Simulation summary

* ZnO(0001)/MoIr interface: r2SCAN specific interfacial energy 2.11 J/m²
* Pnma Cr3C2(101) on P42/mnm GeO2(110): r²SCAN+rVV10 (remark: this method failed a lab check: work of separation) work of separation 2.18 J/m²
* In0.125Ga0.875As/In0.625Ga0.375P on InP(001): HSE06+SOC CBO (In0.625Ga0.375P − In0.125Ga0.875As) 0.299 eV, VBO (In0.125Ga0.875As − In0.625Ga0.375P) 0.419 eV, computed energy gap of In0.125Ga0.875As 0.616 eV, computed energy gap of In0.625Ga0.375P 1.334 eV
* hexagonal Ta5N6(10-10)/tetragonal Cu2ZnGeS4(001) junction: r²SCAN+rVV10 (remark: this method failed a lab check: work of separation) work of separation 2.81 J/m²
* largely disordered PdY deposited on HfSiO4, with 7 interfacial O atoms per nm²: r²SCAN with HSE06 band edges (remark: a learned potential made the glass; doubtful) p-SBH 4.915 eV
* Pm-3m Ni3Ge(111) on Cmcm Hf3AlN(010): r²SCAN+rVV10 work of separation 4.39 J/m², d_min (film–substrate) 2.44 Å, contact potential 0.72 eV
* hexagonal CrSb(0001)/rhombohedral CdCN2(01-12) junction: r²SCAN+rVV10 d_min (film–substrate) 1.97 Å, interfacial dipole energy -0.14 eV
* HfO2(011) [Pbca]/cubic Au(111) junction: r²SCAN+rVV10 (remark: this method missed its lab check) out-of-plane high-frequency dielectric constant of the film 4.80
* 4H-SiC(0001)/Pd3P interface: r²SCAN with HSE06 band edges (remark: this method failed its lab check) n-SBH 1.47 eV, p-SBH 1.67 eV
* amorphous SiO2/largely crystalline HfO2 with an oxide layer of 75% Dy and 25% Ce: r²SCAN with HSE06's opening (remark: a learned potential made the glass; 4f levels left out) computed bandgap (slab calculation) 2.946 eV
* WSeTe on HfSe2: r²SCAN+rVV10 with HSE06 band edges (remark: unreliable, as it has next to no gap; this method failed a lab check: barrier for holes) VBO (HfSe2 − WSeTe) -1.023 eV
* P4/nmm LaOF(001) on Fm-3m Al(100): r²SCAN+rVV10 (remark: an idealized interface; this method failed its lab check) inverse interfacial capacitance density in the static limit 1.1 m²/F, interface contribution to EOT (relaxed ions) 0.4 Å
* Cmcm ZrSi(010) on R-3m KSmS2(10-14): r²SCAN+rVV10 (remark: this method failed a lab check: work of separation) work of separation 0.64 J/m²
* SiO2(001) [P41212]/orthorhombic Ba3GeO(010) heterojunction: r²SCAN+rVV10 with HSE06 band edges VBO (SiO2 − Ba3GeO) -5.97 eV, CBO (SiO2 − Ba3GeO) 1.00 eV
* NiAl(110)/LaScO3(001) stack: r²SCAN+rVV10 interfacial separation 1.98 Å
* orthorhombic CaAg(010)/SiC(110) [F-43m] junction: r²SCAN+rVV10 d_min (film–substrate) 2.32 Å, interfacial dipole energy -2.55 eV
* amorphous SiO2/largely crystalline HfO2 with a mixed oxide layer of 75% Zr and 25% Ta: r2SCAN (remark: a learned potential made the glass) threshold voltage shift -0.126 V, thickness increase 2.827 Å, energy relative to the crystalline oxide, normalised per cation 0.351 eV
* Al in place of Ge or Si at the interface of Si0.75Ge0.25 on Si(110), 0.6×10¹⁴ per cm²: r2SCAN (remark: the alloy is an ordered stand-in) energy change on moving the impurity from bulk silicon to the interface -0.14 eV, segregation energy E_seg from the Si0.75Ge0.25 interior 0.02 eV
* tetragonal MgSiAs2(110)/tetragonal AgGaS2(110) junction: r²SCAN+rVV10 work of separation 1.51 J/m², closest approach of atoms across the junction 2.19 Å, dipole at the interface -0.31 eV
* Fm-3m Al(110) on C2/m BaBiO3(10-1): r²SCAN+rVV10 with HSE06 band edges (remark: this method failed a lab check: a barrier's change between two metals on one substrate) n-SBH -0.33 eV, p-SBH 0.92 eV
* cubic HoRh(110)/orthorhombic Co2Si(100) junction: r²SCAN+rVV10 work of separation 3.69 J/m², d_min (film–substrate) 2.39 Å, contact potential -0.26 eV
* cubic Sr3SnO(111)/trigonal BiPO4(0001) junction: r²SCAN+rVV10 (remark: this method failed a lab check: work of separation) work of separation 2.85 J/m²
* 1L GaTe in contact with Zr(0001): r²SCAN+rVV10 with HSE06 band edges (remark: the sheet didn't stay whole; this method failed a lab check: a barrier's change between two contacts, against spectra) n-SBH 1.021 eV, p-SBH 1.102 eV
* orthorhombic YCrO3(001)/tetragonal Ga2AsP(100) [zincblende (110)] heterojunction: r²SCAN+rVV10 with HSE06 band edges VBO (YCrO3 − Ga2AsP) -1.87 eV, CBO (YCrO3 − Ga2AsP) 0.80 eV
* substitutional Zn on the Ga site at the Pt(001)/GaAs(001) interface, 1.56×10¹⁴ cm⁻²: r2SCAN (remark: an idealized interface; this method failed its lab check on Si and Ge) electron injection barrier at the contact 0.88 eV, Φ_Bp 0.08 eV
* cubic HfN(100)/tetragonal ZnGeAs2(110): r²SCAN+rVV10 with HSE06 band edges (remark: this method failed a lab check: a barrier's change between two metals on one substrate) n-SBH 0.35 eV, p-SBH 0.67 eV
* Au(111) on Sn-ended CaSnO3(010) (orthorhombic perovskite structure): r²SCAN+rVV10 with HSE06 band edges n-SBH 1.93 eV
* Al_Si at the MoSi2(110)/Si(111) interface, 1.95×10¹⁴ cm⁻²: HSE06 (remark: an idealized interface; the same calculation in r2SCAN failed its lab check) n-SBH shift relative to the undoped interface 0.24 eV
* Bi(0001)/C54-type TiSi2(111) stack: r²SCAN+rVV10 work of separation 0.68 J/m², work of adhesion (limited to the metal's work of cohesion) 0.62 J/m², interfacial separation 2.22 Å
* W(110) on TaN-ended TaN(10−11) (tungsten carbide structure): r²SCAN+rVV10 work of separation 4.62 J/m², work of adhesion (limited to the metal's work of cohesion) 4.62 J/m², contact angle 80 °, interfacial separation 1.96 Å
* 1L MoS2 covered by Lu0.9Al0.1O1.5: r2SCAN (remark: a learned potential made the glass; this method failed its lab check) gate dielectric density 8.917 g/cc, optical dielectric constant of the insulator 3.624
* Ir(111) on Hf-ended SrHfO3(010) (orthorhombic perovskite structure): r²SCAN+rVV10 (remark: this method failed a lab check: a work of adhesion's change between two substrates) work of separation 1.57 J/m², work of adhesion (limited to the metal's work of cohesion) 1.57 J/m², contact angle 117 °